tetragonal (P42/nmc) ZrO2 with La on 12.5% of the cation sites and compensating vacancies on 3.12% of the O sites, with the dopants filling adjacent cation planes in turn, normal to the polar phase's a axis, unstrained Zr<sub>28</sub>La<sub>4</sub>O<sub>62</sub> supercell by r2SCAN+rVV10 (remark: the tetragonal cell is distorted, and is tetragonal only on average) -> La effective coordination number 7.3, average bond distance of La to its bonded neighbors 2.439 Å, Zr effective coordination number 6.5, average bond distance of Zr to its bonded neighbors 2.146 Å, O effective coordination number 3.3, average bond distance of O to its bonded neighbors 2.162 Å
InGaZnO<sub>4</sub> quenched into the amorphous state at 3 K ps⁻¹, Ga atom (bonded to 5 O; 2.11 Å from the defect) at an O vacancy holding two H (charge +2; as one H on metal and a hydroxyl; the missing O was bonded to 3 Ga; nearest metals Ga at 1.6 Å, Ga at 2.1 Å, Ga at 2.7 Å, Ga at 2.9 Å and In at 3.4 Å) by HSE06 on r2SCAN geometries (remark: such values missed their lab check; a learned potential made the glass; includes a lasting rearrangement of the glass) -> ⁷¹Ga quadrupole coupling C_Q (eQV_zz/h) 22.9 MHz
titanium disilicide (TiSi<sub>2</sub>) (Fddd), C54 structure, axes b < a < c, in biaxial tension in (100), equal strains in the plane, free along its normal by r²SCAN (remark: past the first instability in r2SCAN) -> energy relative to the unstrained crystal at 10% in-plane biaxial strain 295.2 meV per atom, energy relative to the unstrained crystal at 12% in-plane biaxial strain 395.9 meV per atom, energy relative to the unstrained crystal at 14% in-plane biaxial strain 499.5 meV per atom, energy relative to the unstrained crystal at 16% in-plane biaxial strain 598.2 meV per atom
gas-phase reaction GeH3Br → GeH3 + Br by a collision-limit estimate on ωB97M-V//PBE0-D3(BJ) (remark: not checked against measurements) -> log10(k∞,max/s⁻¹) at 200 °C -20.1, log10(k∞,max/s⁻¹) at 300 °C -13.7, log10(k∞,max/s⁻¹) at 400 °C -9.3
formation of the LaCl<sub>2</sub>(NH<sub>3</sub>)⁺/Cl⁻ ion pair in electron collisions with free LaCl<sub>3</sub>(NH<sub>3</sub>) molecules by PBE0-D3(BJ)//ωB97X-D3(BJ) (remark: not checked against measurements) -> reaction threshold energy from thermochemistry at 0 K 7.16 eV
gaseous GeCl(NH2)3⁺, doublet, cation of: triaminochlorogermane by ωB97X-D3(BJ) -> largest N–Ge–N bond angle 110 degrees
α-alumina, point defect Al<sub>i</sub>, charge -2, spin 1/2, about C3 symmetry, nucleus: Al with 6 O at 2.00 to 2.14 Å, 2.41 Å from the atom with the most spin by HSE (remark: the state is in doubt; the isotropic part lacks core polarization) -> smallest-magnitude principal value of the ²⁷Al hyperfine tensor 52.0 MHz, intermediate-magnitude principal component of A(²⁷Al) 52.0 MHz, largest-magnitude principal value of the ²⁷Al hyperfine tensor 57.3 MHz
polar orthorhombic (Pca21) HfO2 with Lu on 12.5% of the cation sites and Ta on 12.5% of the cation sites, stress-free, one quasi-random Hf24Lu4Ta4O64 cell, uniform polarization reversal with the polar and spacer layers swapping roles by r2SCAN+rVV10 (remark: this method missed its lab check; another path to the same state is lower; real films switch at far lower fields) -> homogeneous-switching coercive field from the path's steepest slope, forward 14.1 MV/cm, theoretical intrinsic coercivity from the steepest slope of the polarization-reversal path, backward 13.9 MV/cm
gas-phase conversion of GaF<sub>3</sub> to GaClF<sub>2</sub> via protonolysis by HCl with release of HF by ωB97X-D3(BJ) -> length of the new gallium–chlorine bond in the first reaction product 2.09 Å, Mayer bond index for the Ga-Cl bond formed in the first product 1.22, charge on Ga in the first product from Hirshfeld population analysis 0.72 e, length of the newly formed H–F bond in the second product 0.93 Å, Mayer's bond order for the new hydrogen-fluorine bond in the second-listed product 0.97
P at the Ir/TiN coincidence phase boundary with (111) planes facing each other and N-terminated TiN, most energetically favourable site, 1 impurity atom per 1.02 nm², cell matching 16:13, misorientation 13.9°, strain on TiN 0.8%/0.8% by r²SCAN (remark: an idealized interface, with no sites tried inside the TiN) -> distance between the phosphorus solute and its closest nitrogen neighbor 1.66 Å, distance between the phosphorus solute and its closest iridium neighbor 2.22 Å, Bader partial charge of the P impurity atom 1.19 e, site volume of the P solute from Voronoi tessellation 14.5 Å^3
the gas-phase reaction Zn(SH)2 → Zn(SH) + SH by r2SCAN-D4//PBE0-D3(BJ) (remark: not checked against measurements) -> BDE_298 344.5 kJ mol⁻¹
gas-phase ion-pair formation e⁻ + GeH2Me2 → GeHMe2⁺ + H⁻ + e⁻ by B2GP-PLYP-D3(BJ)//ωB97X-D3(BJ) (remark: not checked against measurements) -> reaction threshold energy from thermochemistry at 0 K 9.74 eV
HCl on Si(100)-(2×1) with each dimer atom capped by a single Cl, coverage 0.85 × 10¹⁴ cm⁻², molecular state by r2SCAN+rVV10 -> closest nonbonded contact between adsorbate H and surface Cl 2.85 Å, largest-magnitude change in Cl-H bond length on adsorption (signed) 0.004 Å
NH on C-precovered Rh(111) (4.0 C/nm²), simulation cell of 1.01 nm² in the surface plane by RPBE//rev-vdW-DF2 (remark: the same calculation in rev-vdW-DF2 missed its lab check on clean surfaces; the layer rearranges into a higher form than its reference, and a lower one may exist) -> formation energy w.r.t. NH<sub>3</sub>(g) + H<sub>2</sub>(g) 0.56 eV, adsorption energy relative to that on the clean surface (positive = destabilized) 0.30 eV
HfO<sub>2</sub>(-111) (monoclinic, hydroxylated, 2.3 terminal OH nm⁻² + 2.3 bridging OH nm⁻²), O atom (bonded to Ru; one of 2 alike) of intact adsorbed RuO4, at a coverage of 0.76/nm² by r2SCAN on r2SCAN+rVV10 geometries -> O Bader charge (ground state) -0.52 e, initial-state O 1s CLS range over like atoms (max − min) 0.13 eV
quartz (silica) (P3<sub>2</sub>21), point defect O<sub>i</sub>, spin state with total moment 0 μB for defect charge 0 and 1 μB for defect charge -1 by r2SCAN + one-dimensional multiphonon theory with HSE06 coupling (remark: a lower electronic state was found; from an extrapolated curve; other routes probably dominate; such values missed their lab check badly, and real capture can be far faster) -> electron capture cross section by direct multiphonon emission at 300 K for the defect in charge state 0 1.4e-21 cm²
perovskite SrHfO3 with 1 Ca for Hf and 1 O vacancy in 8 formula units, lowest arrangement found, stress-free, space group P1, pseudocubic axes a ≤ b ≤ c, single domain at 0 K and fixed strain by r2SCAN+rVV10 with PBEsol's Born charges and ε∞ (remark: this method missed its lab check) -> lowest principal static dielectric constant 23.9, median eigenvalue of the static permittivity tensor ε<sub>s</sub> 27.7, highest principal value of the static permittivity tensor 33.5
gaseous TiCpEt3 by PBE0-D3(BJ) -> electric dipole moment 0.48 D, energy of the highest-lying occupied molecular orbital -6.73 eV, calculated HOMO-LUMO energy gap 5.59 eV, zero-point vibrational energy 723.7 kJ mol⁻¹, standard absolute molar entropy, 298 K 532 J/(mol K), strongest IR band position (harmonic) 3021 cm-1
CH<sub>3</sub>NC(CH<sub>3</sub>)NCH on Al/Co-terminated CoAl(110) by rev-vdW-DF2 -> nearest surface Co distance from adsorbate C 1.90 Å, nearest surface Al distance from adsorbate C 2.40 Å, nearest surface Co distance from adsorbate N 1.96 Å, nearest surface Al distance from adsorbate N 2.02 Å, longest C-N bond length in the adsorbate 1.46 Å, C-C bond length of the adsorbed species 1.49 Å
Hf<sub>5</sub>Si<sub>3</sub> (P6<sub>3</sub>/mcm), r2SCAN lattice parameters and atomic positions by HSE06 + Boltzmann transport with a constant mean free path (remark: not checked against measurements) -> orbital MR (B ⊥ I, Bλ = 100 T nm, three-axis average) 2.1 %, orbital MR (B ⊥ I, Bλ = 1000 T nm, three-axis average) 38 %, orbital magnetoresistance with field parallel to current (average of three axes, B times mean free path = 100 T nm) 0.80 %, orbital magnetoresistance with field parallel to current (average of three axes, B times mean free path = 1000 T nm) 12 %
amorphous Al2O3 on amorphous InGaZn4O7, Zn atom (bonded to 1 H at 1.80 Å and 3 O at 1.90 to 2.15 Å; bonded to the added H; 0.1 Å into the amorphous InGaZn4O7 from the interface) at an O vacancy with added 2 H (charge +2; 0.1 Å into the amorphous Al2O3 from the interface) in a stack by r2SCAN ΔSCF on HSE06 geometries (remark: atoms' shifts narrowly missed their lab check; one small model of the interface; includes a wider rearrangement of the stack; atoms move off their sites) -> Zn 2p BE shift vs. the same atom without the defect 0.72 eV
Al dangling bond (backed by three N) near the interface of Si<sub>3</sub>N<sub>4</sub> on the polar faces of Al<sub>0.25</sub>Ga<sub>0.75</sub>N, 0.7 Å into the Al0.25Ga0.75N from interface 1, the metal face, (0001), of Al0.25Ga0.75N against Si3N4, total charge +1, reaction: Al-H + H on an anion → bare Al + H2 by r2SCAN + harmonic transition-state theory (remark: one path at one site in one model; only H's modes are counted; no tunnelling; not checked against measurements) -> ratio of forward rate constants for H and D, k<sub>f</sub>(H)/k<sub>f</sub>(D), at 125 °C 2.1, ratio of forward rate constants for H and D, k<sub>f</sub>(H)/k<sub>f</sub>(D), at 400 °C 1.5, hydrogen/deuterium rate ratio of the back reaction at 125 °C 1.4, hydrogen/deuterium rate ratio of the back reaction at 400 °C 1.4
amorphous In-Ga oxide (In:Ga = 1:1), In atom (neighbours O at 2.04, 2.05, 2.11 and 2.14 Å; nearest metal Ga at 3.35 Å; 4.82 Å from the defect) at an O vacancy (charge +1; the missing O was bonded to 3 Ga; nearest metals Ga at 1.9 Å, Ga at 2.1 Å, Ga at 2.3 Å, Ga at 3.3 Å and In at 3.4 Å) by HSE06 on r2SCAN geometries (remark: not checked against measurements; a learned potential made the glass; the structure isn't a minimum in HSE06; it may ionize in a larger cell; this method's Ga and In couplings were 30 to 70% too small in two measured radicals; the isotropic part lacks core polarization; this form is never the stable one in HSE06) -> Fermi contact term for ¹¹⁵In 120 MHz, smallest-magnitude principal value of the ¹¹⁵In hyperfine tensor 117 MHz, ¹¹⁵In hyperfine interaction along the principal axis of second-strongest coupling 118 MHz, strongest principal hyperfine coupling to the indium-115 nucleus 126 MHz
aqueous [Ge(HO2)(OH)5]²⁻, octahedral, singlet, ligand bound by 1 O, protonated at O; ligand, in any protonation state: peroxide by ωB97M-V/SMD//B3LYP-D4 with no outer waters -> highest occupied orbital eigenvalue ε<sub>H</sub> -8.744 eV, lowest unoccupied MO energy (orbital may be spatially diffuse) 0.868 eV, continuum solvation energy -923.9 kJ mol⁻¹, dipole moment μ about the centre of mass 4.36 D
amorphous 5:1:3 indium-gallium-zinc oxide, O atom (bonded to 1 In, 1 Ga and 1 Zn; 3.23 Å from the defect) at interstitial H (charge +1; as a hydroxyl; nearest metals Ga at 2.4 Å, Zn at 2.5 Å, Zn at 2.6 Å, Zn at 3.1 Å and Ga at 3.2 Å) by HSE06 on r2SCAN geometries (remark: such values missed their lab check; a learned potential made the glass; includes a lasting rearrangement of the glass) -> NQCC C_Q for ¹⁷O 5.78 MHz
the gas-phase ion-pair formation e⁻ + Mo(acac) → Mo⁺ + acac⁻ + e⁻, acac: acetylacetonato by ωB97M-V//ωB97X-D3(BJ) (remark: not checked against measurements; a ground state's spin is unsure) -> reaction threshold energy from thermochemistry at 0 K 7.33 eV
Si4O5N2 on Si(001), Si dangling bond (backed by three Si, a centre of the Pb family) near the interface, 0.9 Å into the Si from interface 1, total charge 0, reaction: Si-H → bare Si + H on a nearby anion by HSE06 + transition-state theory with a kT/h prefactor (remark: one path at one site in one model; the bonds that change differ from those named; this method missed its lab check) -> order of magnitude, log10(k/s⁻¹), of the forward rate with zero-point vibrational energy correction at 125 °C -11.6, order of magnitude, log10(k/s⁻¹), of the forward rate with zero-point vibrational energy correction at 400 °C -1.3, log10 k_−1 (k_−1 in s⁻¹, reverse step, ZPE-corrected) at 125 °C 3.6, log10 k_−1 (k_−1 in s⁻¹, reverse step, ZPE-corrected) at 400 °C 7.7
reaction SiH2SiH2* → 2 SiH2* on Co/Si-terminated CoSi(100) precovered with 12.8 Si per nm², simulation cell of 1.17 nm² in the surface plane by rev-vdW-DF2 (remark: not checked against measurements; the surface itself rearranges) -> reaction energy relative to isolated adsorbed species, without coadsorbate interactions 0.15 eV
vacancy of S in free-standing monolayer PdS2 (pentagonal) by HSE (remark: such values missed their lab check) -> donor level (+1/0) above E<sub>v</sub> -0.22 eV, donor level (+1/0) below E<sub>c</sub> 2.41 eV, ε(+1/0) vs. vacuum -6.43 eV, acceptor level (0/−1) above E<sub>v</sub> 2.04 eV, acceptor level (0/−1) below E<sub>c</sub> 0.15 eV, ε(0/-1) vs. vacuum -4.16 eV
gas-phase conversion of WF<sub>6</sub> to W(OOH)F<sub>5</sub> via protonolysis by H<sub>2</sub>O<sub>2</sub> with release of HF by transition-state theory with Eckart tunneling on PW6B95-D3(BJ)//ωB97X-D3(BJ) (remark: the same calculation in ωB97M-V missed its lab check on rates) -> log10 of the high-pressure-limit rate constant (cm³ molecule⁻¹ s⁻¹) at 100 °C -25.0, log10 of the high-pressure-limit rate constant (cm³ molecule⁻¹ s⁻¹) at 200 °C -22.6, log10 of the high-pressure-limit rate constant (cm³ molecule⁻¹ s⁻¹) at 300 °C -21.0, log10 of the high-pressure-limit rate constant (cm³ molecule⁻¹ s⁻¹) at 400 °C -19.9
gaseous IrF2(OH)⁻, doublet, anion of: difluoro(hydroxo)iridium by ωB97X-D3(BJ) -> shortest Ir–F bond length (central atom to ligand) 1.935 Å, longest center-to-ligand Ir–F distance 1.959 Å, d(Ir–O) 1.944 Å, bond angle ∠(F–Ir–F) 173 degrees, smallest ∠(F–Ir–O) 82 degrees, largest F–Ir–O bond angle 105 degrees
the aqueous equilibrium [Ag(H2O)4]⁺ + SO4²⁻ ⇌ [Ag(SO4)(H2O)3]⁻ + H2O, ligand, in any protonation state: sulfate by r2SCAN-D4/SMD//B3LYP-D4 with 12 explicit outer waters (remark: the same calculation in ωB97M-V/SMD missed its lab check; the method's mean absolute error on like measurements is 1.9 log units) -> base-10 logarithm of the binding constant K at 25 °C -0.2